First-principles data

According to SevenNet-0+D3(BJ) (machine-learned potential), Pt₂TiZrSi₂ (R3m, no. 160) (remark: without LO-TO splitting) has an ω_max(Γ) of 301 cm⁻¹.

At the DFT (PBEsol) level, Mn₂PbCl₆ (P-31m, no. 162) (remark: without LO-TO splitting) shows an ω_max(Γ) of 255 cm⁻¹.

According to DFT (LDA), L10 FeNi (remark: without LO-TO splitting) has an ω_max(Γ) of 300 cm⁻¹.

According to SevenNet-0 (machine-learned potential), CrPbF₆ (R-3m, no. 166) (remark: without LO-TO splitting) has an ω_max(Γ) of 559 cm⁻¹.

At the DFT (PBEsol) level, PtAu₇ (I4/mmm, no. 139) (remark: without LO-TO splitting) shows an ω_max(Γ) of 160 cm⁻¹.

According to PET-OMAD-S (machine-learned potential), Al₅InAs₄Sb₂ (P3m1, no. 156) (remark: without LO-TO splitting) has an ω_max(Γ) of 354 cm⁻¹.

According to DFT (PBEsol), Ta₂NbSiC₄ (P3m1, no. 156) (remark: without LO-TO splitting) has an ω_max(Γ) of 730 cm⁻¹.

According to HSE12s, Pb₄CdZnSr₄O₂S₁₂ (P-4, no. 81) (remark: without LO-TO splitting) has an ω_max(Γ) of 562 cm⁻¹.

At the PET-OMAD-S (machine-learned potential) level, ScLa₅P₆ (C2/m, no. 12) (remark: without LO-TO splitting) shows an ω_max(Γ) of 267 cm⁻¹.

At the PET-OMat-S (machine-learned potential) level, IrCo₃Mo₄ (Pmm2, no. 25) (remark: without LO-TO splitting) shows an ω_max(Γ) of 248 cm⁻¹.

At the PET-OMat-S (machine-learned potential) level, Ga₂In₄N₃As₃ (P3m1, no. 156) (remark: without LO-TO splitting) shows an ω_max(Γ) of 496 cm⁻¹.

At the PET-MAD-S 1.6 (machine-learned potential) level, BaPbAl4Se4Te4 (C222) (remark: without LO-TO splitting) shows an ω_max(Γ) of 402 cm⁻¹.

According to PET-MAD-S 1.6 (machine-learned potential), KAsS3 (Immm) (remark: without LO-TO splitting) has an ω_max(Γ) of 490 cm⁻¹.

According to DFT (PBEsol), CoOsZrHf (F-43m, no. 216) (remark: without LO-TO splitting) has an ω_max(Γ) of 207 cm⁻¹.

According to rVV10, AgSbS₁₆F₆ (C2/c, no. 15) (at 2 gigapascals) (remark: without LO-TO splitting) has an ω_max(Γ) of 593 cm⁻¹.

At the PET-OMat-S+D3(BJ) (machine-learned potential) level, C₂H₆Zn (P2₁/c, no. 14) (remark: without LO-TO splitting) shows an ω_max(Γ) of 3060 cm⁻¹.

According to SG4, SrH₄O₂Br₂ (C2/m, no. 12) (remark: without LO-TO splitting) has an ω_max(Γ) of 3480 cm⁻¹.

According to SevenNet-0 (machine-learned potential), AlZnCoBa (R3m, no. 160) (remark: without LO-TO splitting) has an ω_max(Γ) of 301 cm⁻¹.

At the MACE-MPA-0 (machine-learned potential) level, YAuCu4 (F-43m) (remark: without LO-TO splitting) shows an ω_max(Γ) of 238 cm⁻¹.

According to PET-OMat-S (machine-learned potential), Cd₂SnPbSe₄ (R3m, no. 160) (remark: without LO-TO splitting) has an ω_max(Γ) of 156 cm⁻¹.

According to GFN1-xTB (tight binding), ScB₄As₅ (I-4, no. 82) (remark: without LO-TO splitting) has an ω_max(Γ) of 744 cm⁻¹.

According to DFT (r2SCAN), YPd2Al3 (P6/mmm) (remark: without LO-TO splitting) has an ω_max(Γ) of 457 cm⁻¹.

At the DFT (r2SCAN) level, AgLaOSe (P4/nmm, no. 129) (remark: without LO-TO splitting) shows an ω_max(Γ) of 436 cm⁻¹.

At the PET-OMat-S (machine-learned potential) level, ordered AlP₀.₅As₀.₅ (P-3m1, no. 164) (remark: without LO-TO splitting) shows an ω_max(Γ) of 403 cm⁻¹.